Calculated properties

compound, space group, case, theory, remark, result
the gas-phase dissociation WOBr3 → WBr3 + O, -, -, r2SCAN-D4//ωB97X-D3(BJ), not checked against measurements, bond dissociation energy at 0 K 7.29 eV
zinc blende GaN with Ca on 25% of the cation sites and Ta on 12.5% of the cation sites, -, "stress-free, one quasi-random Ga30Ca12Ta6N48 cell", HSE06 on r2SCAN+rVV10 geometries, this method missed its lab check, calculated band gap (counting any defect levels) 2.1 eV
the gas-phase dissociation GaMe2(dmae) → GaMe2 + dmae, -, dmae: 2-dimethylaminoethoxo, B2GP-PLYP-D3(BJ)//ωB97X-D3(BJ), not checked against measurements, bond dissociation energy at 0 K 4.92 eV
Rh (metallic rhodium), #225, "isolated [111] wire in vacuum, 1.06 nm in diameter,, 42 atoms in one repeat length", DFT-r2SCAN, "magnetic here, unlike the bulk, perhaps spuriously; functionals differ widely on its moments", density of states at the Fermi level 1.12 states/(eV atom)
interstitial N inside the layer in free-standing monolayer ZrNCl (β), -, -, dielectric-dependent range-separated hybrid r2SCAN, one charge is never the lowest in HSE06 (negative U); such values missed their lab check, transition level above valence band (+1/0) 1.90 eV; transition level below conduction band (+1/0) 1.98 eV; transition level relative to the vacuum level (+1/0) -6.07 eV; transition level above valence band (0/-1) 2.02 eV; transition level below conduction band (0/-1) 1.86 eV; transition level relative to the vacuum level (0/-1) -5.95 eV
"H atom transfer from adsorbed CH3CHCH to the Si-terminated (112) surface of tetragonal MoSi2, leaving CH3CCH*", -, -, r2SCAN+rVV10//rev-vdW-DF2, not checked against measurements, reaction energy (each species adsorbed separately) -0.06 eV
reaction SiBr* → Br* + Si* on Si-terminated TaSi2(10-12), -, -, optB88-vdW//rev-vdW-DF2, not checked against measurements, reaction energy (each species adsorbed separately) -0.22 eV
conversion of adsorbed CH2CHCHCH2 and adsorbed oxygen into adsorbed CH2CHCCH2 and adsorbed OH on Ir(211), -, -, optB88-vdW//rev-vdW-DF2, not checked against measurements, reaction energy (each species adsorbed separately) 0.54 eV
Ni(EtCp)2 adsorbed on bare Cu(111), -, "coverage 0.67 per nm², reacted: split into NiC7H9 (on Cu) and C7H9 (on Cu), 5 Ni-C bonds opened", r2SCAN+rVV10, this method missed its lab check; other products may be lower, reactive adsorption energy from the gas (negative if exothermic) -2.54 eV
gas-phase dissociative electron attachment e⁻ + IrCp(CO)2 → Ir(CO)2 + Cp⁻, -, -, B2GP-PLYP-D3(BJ)//ωB97X-D3(BJ), not checked against measurements, thermochemical threshold energy at 0 K 2.55 eV
monolayer MoS2 with an adsorbed Al_4 cluster, -, "minimum-energy configuration found, non-reacted with the surface", rev-vdW-DF2, the same calculation in r2SCAN+rVV10 missed its lab check, binding energy per atom against isolated adatoms (positive if bound) 0.57 eV; energy to detach one atom as an isolated adatom 1.34 eV; energy per atom relative to the bulk metal 1.26 eV; binding energy per atom against free atoms (positive if bound) 2.09 eV; energy to split into adsorbed clusters of 2 and 2 atoms 1.59 eV
the reactant complex of the gas-phase reaction Mo(cyclo[CH2CHCHCHCHCHCH])(CO)2 + cyclo[NHSiH2NHSiH2] → MoH(cyclo[CH2CHCHCHCHCHCH])(cyclo[NSiH2NHSiH2])(CO)2, -, singlet; second reactant: a molecular model of a silazane ring of two Si; surface modeled: silicon nitride, PW6B95-D3(BJ)//ωB97X-D3(BJ), not checked against measurements; a structure keeps a stray imaginary mode, enthalpy at 298 K relative to the separated reactants -118.0 kJ/mol
Al(CH3)Cl2* dissociation into AlCl2* and CH3* on the Al/Co-terminated CoAl(110) surface, -, -, harmonic transition-state theory on optB88-vdW//rev-vdW-DF2, the same calculation in rev-vdW-DF2 missed its lab check on barriers, "log10 of the forward rate constant in s⁻¹ (200 °C) 5.9; log10 of the forward rate constant in s⁻¹ (300 °C) 6.9; log10 of the forward rate constant in s⁻¹ (400 °C) 7.7; log10 of the backward rate constant in s⁻¹ (300 °C, per site at unit coverages) 5.4; log10 of the reaction probability per collision from the gas (300 °C) 0.0"
a-In–Ga–Zn–O with cation ratio In:Ga:Zn = 1:1:2, -, metal atom (of those within 4 Å) whose 1s level changes most at interstitial H (charge +1), LAK ΔSCF on r2SCAN geometries, not checked against measurements; a learned potential made the glass, scatter (1σ) of the core-level Ga 2p binding-energy shift (over 7 sites where that is Ga) 0.19 eV
monoclinic HfO2(-111) hydroxylated to 2.3 bridged and 2.3 terminal OH groups/nm², -, "surface Hf atom (bonded to 6 O, and to Br of the adsorbate; 1.5 Å below the adsorbate-free surface's top heavy atom) beside the adsorbed product of the step O-HfBr3* + H2O → O-HfBr2(OH)* + HBr (earlier: HfBr4 binds at O-H and loses Br as HBr), adsorption density 0.76 nm⁻²", PBEsol ΔSCF on r2SCAN+rVV10 geometries, "its lab check passed, but had no case like this; the product may have lower forms; less sure for a transition metal in a compound", core-level Hf 4f7/2 binding-energy shift (relative to the substrate's own line) 0.47 eV
a-InGaZnO4 cooled at a rate of 3 × 10¹² K/s, -, "In atom (neighbours O at 2.03, 2.10, 2.13, 2.15 and 2.22 Å; nearest metal Ga at 3.09 Å; 2.47 Å from the defect) at an O vacancy (charge +1; the missing O was bonded to 1 In and 2 Ga; nearest metals Ga at 1.8 Å, Ga at 2.0 Å, In at 2.5 Å, In at 3.2 Å and Ga at 3.7 Å)", DFT-r2SCAN, not checked against measurements; a learned potential made the glass; this method's Ga and In couplings were 30 to 70% too small in two measured radicals; the isotropic part lacks core polarization; this form is never the stable one in HSE06, isotropic ¹¹⁵In hyperfine coupling -34.8 MHz; principal ¹¹⁵In hyperfine value (smallest in size) -27.8 MHz; principal ¹¹⁵In hyperfine value (middle in size) -38.0 MHz; principal ¹¹⁵In hyperfine value (largest in size) -38.5 MHz
the asymmetric 33.6° grain boundary (-2 -13 5)/(-3 -3 2) (Σ33) in CsCl-type RhAl, -, -, DFT-r2SCAN, -, excess volume per area 0.43 Å; shortest Al-Al distance 2.54 Å; shortest Al-Rh distance 2.39 Å; shortest Rh-Rh distance 2.58 Å
"silicon (100) surface, 2×1 dimer reconstruction, with one hydrogen atom on each dimer atom", -, "HfI4 adsorbed, 1.18 nm² surface unit cell", optB88-vdW//r2SCAN+rVV10, not checked against measurements, molecular adsorption energy (negative if bound) -0.64 eV
"acetylacetone (enol) adsorbed on bare α-quartz SiO2(0001), closed by siloxane bridges", -, "coverage 0.70 per nm², intact", RPA@PBEsol//r2SCAN+rVV10, not checked against measurements, adsorption energy (negative if bound) -0.36 eV
gaseous SiPhCl3⁻, -, "doublet, anion of: trichloro(phenyl)silane", ωB97X-D3(BJ), -, lowest Hirshfeld spin population on one Cl atom 0.04; highest Hirshfeld spin population on one Cl atom 0.18
PhEt adsorbed on Ru(0001), -, PhEt: ethylbenzene, r2SCAN+rVV10//rev-vdW-DF2, the same calculation in rev-vdW-DF2 missed its lab check on binding energies, harmonic free energy of adsorption at 10 Pa (200 °C) -1.71 eV; harmonic free energy of adsorption at 10 Pa (300 °C) -1.43 eV; harmonic free energy of adsorption at 10 Pa (400 °C) -1.15 eV
non-crystalline Si2N2O, -, "reaction Si-O + NH3 → Si-NH2 + H-O of one molecule with one Si-O bond, in the product state for one 1.63 Å bond selected for its low-energy transition state, attacked Si coordinated to 3 O and 1 N, leaving O to 2 Si at 120° to that bond", r2SCAN+rVV10, a learned potential made the glass; the attacked bond doesn't fully break, distance from the attacked Si to the leaving O 1.91 Å; distance from the attacked Si to the molecule's N 1.71 Å; distance from the molecule's N to the transferred H 2.53 Å; distance from the leaving O to the transferred H 1.00 Å
InGaZnO4 (R3m) with Ge on 11.1% of the In sites (1.4×10²¹ cm⁻³), -, "crystal with Ga and Zn in separate layers, periodic array of neutral dopants, at the undoped r2SCAN lattice, no spin-orbit coupling", TASK on r2SCAN geometries, the same calculation in HSE06 missed its lab check, rise of the absorption edge (undoped host with as many electrons in rigid bands) 1.265 eV; optical effective mass (undoped host with as many electrons in rigid bands) 0.476 m_e; unscreened plasma energy (undoped host with as many electrons in rigid bands) 1.99 eV
"antipolar orthorhombic (Pbca) HfO2 with Y on 3.12% of the cation sites, Gd on 3.12% of the cation sites and compensating vacancies on 1.56% of the O sites", -, "stress-free, one quasi-random Hf30YGdO63 cell", DFT (LDA), not checked against measurements, shortest edge of the pseudocubic cell 4.966 Å; middle edge of the pseudocubic cell 5.030 Å; longest edge of the pseudocubic cell 5.191 Å